formula & method & remark & migration activation energy Em of interstitial(cy) Cu parallel to [14̄5] [eV] \\
\hline
Cu solute diffusion along the fcc-Rh Σ7 (321)/[1̄11] symmetric tilt GB & r²SCAN & this method missed its lab check; may depend on the cell's width & 2.06 \\